According to r2SCAN, EuC2 (space group I4/mmm) has a bare Drude plasma energy of 1.36 eV, a smallest principal Drude plasma energy ħω_p of 1.09 eV, a position of the lowest plasmon resonance of 12.05 eV, a fraction of incident sunlight absorbed by an opaque specimen of 67 %, a luminous transmittance of a 10 nm thick film of 81 % and a hyperbolic spectral bandwidth Δ(ħω) of 0.00 eV.
At the r2SCAN level, BaRh2Ga2 (space group I4/mmm) shows a bare Drude plasma energy of 2.76 eV, a position of the lowest plasmon resonance of 11.76 eV, a negative of the ratio of the real to the imaginary part of the permittivity at 633 nm of 0.24, a fraction of incident sunlight absorbed by an opaque specimen of 43 %, a luminous transmittance of a 10 nm thick film of 31 % and a hyperbolic spectral bandwidth Δ(ħω) of 0.00 eV.
According to r2SCAN, LaRh$_{2}$GeP (space group #129) has a bare Drude plasma energy of 3.77 eV, a smallest principal Drude plasma energy ħω_p of 2.44 eV, a position of the lowest plasmon resonance of 16.19 eV, a negative of the ratio of the real to the imaginary part of the permittivity at 633 nm of 0.07, a fraction of incident sunlight absorbed by an opaque specimen of 45 % and a luminous transmittance of a 10 nm thick film of 37 %.
According to r2SCAN, SrIr2Zn2 (space group I4/mmm) has a bare Drude plasma energy of 2.19 eV, a smallest principal Drude plasma energy ħω_p of 1.74 eV, a position of the lowest plasmon resonance of 13.09 eV, a fraction of incident sunlight absorbed by an opaque specimen of 45 %, a luminous transmittance of a 10 nm thick film of 16 % and a hyperbolic spectral bandwidth Δ(ħω) of 0.00 eV.
At the r2SCAN+U level, PbMn$_{7}$O$_{12}$ (space group #204) shows a bare Drude plasma energy of 2.75 eV, a fraction of incident sunlight absorbed by an opaque specimen of 71 %, a luminous transmittance of a 10 nm thick film of 69 % and an average imaginary part of the interband relative permittivity (800–2500 nm) of 6.6.
At the r2SCAN level, Y$_{3}$Cu$_{3}$Ga$_{8}$ (space group #71) shows a bare Drude plasma energy of 3.02 eV, a smallest principal Drude plasma energy ħω_p of 2.81 eV, a position of the lowest plasmon resonance of 14.47 eV, a negative of the ratio of the real to the imaginary part of the permittivity at 633 nm of 0.02, a fraction of incident sunlight absorbed by an opaque specimen of 40 % and a luminous transmittance of a 10 nm thick film of 16 %.
According to r2SCAN, RhCuGa$_{6}$ (space group #65) has a bare Drude plasma energy of 6.21 eV, a smallest principal Drude plasma energy ħω_p of 4.87 eV, a position of the lowest plasmon resonance of 14.69 eV, a negative of the ratio of the real to the imaginary part of the permittivity at 633 nm of 0.60, a fraction of incident sunlight absorbed by an opaque specimen of 31 % and a luminous transmittance of a 10 nm thick film of 25 %.
According to r2SCAN, Ca$_{2}$IrPd$_{3}$As$_{4}$ (space group #115) has a bare Drude plasma energy of 3.82 eV, a smallest principal Drude plasma energy ħω_p of 3.04 eV, a position of the lowest plasmon resonance of 15.46 eV, a negative of the ratio of the real to the imaginary part of the permittivity at 633 nm of 0.64, a fraction of incident sunlight absorbed by an opaque specimen of 41 % and a luminous transmittance of a 10 nm thick film of 45 %.
According to r2SCAN, SrNi$_{3}$Ga$_{2}$ (space group #191) has a bare Drude plasma energy of 4.50 eV, a smallest principal Drude plasma energy ħω_p of 2.38 eV, a position of the lowest plasmon resonance of 13.68 eV, a negative of the ratio of the real to the imaginary part of the permittivity at 633 nm of 0.97, a fraction of incident sunlight absorbed by an opaque specimen of 38 % and a luminous transmittance of a 10 nm thick film of 48 %.
At the r2SCAN level, Sr$_{3}$RhGe$_{3}$ (space group #63) shows a bare Drude plasma energy of 2.43 eV, a smallest principal Drude plasma energy ħω_p of 1.02 eV, a position of the lowest plasmon resonance of 13.03 eV, a fraction of incident sunlight absorbed by an opaque specimen of 53 %, a luminous transmittance of a 10 nm thick film of 32 % and a hyperbolic spectral bandwidth Δ(ħω) of 0.26 eV.
At the r2SCAN level, HfTiMnRu (space group #216) shows a bare Drude plasma energy of 4.80 eV, a position of the lowest plasmon resonance of 10.44 eV, a fraction of incident sunlight absorbed by an opaque specimen of 42 %, a luminous transmittance of a 10 nm thick film of 21 % and an average imaginary part of the interband relative permittivity (800–2500 nm) of 34.
At the r2SCAN level, Ca$_{2}$Ag$_{4}$Al$_{5}$ (space group #71) shows a bare Drude plasma energy of 3.98 eV, a smallest principal Drude plasma energy ħω_p of 3.20 eV, a position of the lowest plasmon resonance of 12.05 eV, a negative of the ratio of the real to the imaginary part of the permittivity at 633 nm of 0.33, a fraction of incident sunlight absorbed by an opaque specimen of 37 % and a luminous transmittance of a 10 nm thick film of 27 %.
At the r2SCAN level, Ba2MgAu4Sn3 (space group P-4m2) shows a bare Drude plasma energy of 4.24 eV, a smallest principal Drude plasma energy ħω_p of 3.71 eV, a position of the lowest plasmon resonance of 10.67 eV, a negative of the ratio of the real to the imaginary part of the permittivity at 633 nm of 0.01, a fraction of incident sunlight absorbed by an opaque specimen of 42 % and a luminous transmittance of a 10 nm thick film of 25 %.
According to r2SCAN, SrZn11 (space group I41/amd) has a bare Drude plasma energy of 4.21 eV, a smallest principal Drude plasma energy ħω_p of 3.88 eV, a position of the lowest plasmon resonance of 11.70 eV, a negative of the ratio of the real to the imaginary part of the permittivity at 633 nm of 0.38, a fraction of incident sunlight absorbed by an opaque specimen of 29 % and a luminous transmittance of a 10 nm thick film of 9 %.
According to r2SCAN, Y$_{6}$IrSe$_{5}$ (space group #12) has a bare Drude plasma energy of 2.02 eV, a smallest principal Drude plasma energy ħω_p of 1.61 eV, a position of the lowest plasmon resonance of 16.14 eV, a fraction of incident sunlight absorbed by an opaque specimen of 65 %, a luminous transmittance of a 10 nm thick film of 59 % and a hyperbolic spectral bandwidth Δ(ħω) of 0.00 eV.
According to r2SCAN, BaPt2BiAs (space group P21/m) has a bare Drude plasma energy of 3.46 eV, a smallest principal Drude plasma energy ħω_p of 2.55 eV, a position of the lowest plasmon resonance of 11.84 eV, a negative of the ratio of the real to the imaginary part of the permittivity at 633 nm of 0.12, a fraction of incident sunlight absorbed by an opaque specimen of 47 % and a luminous transmittance of a 10 nm thick film of 40 %.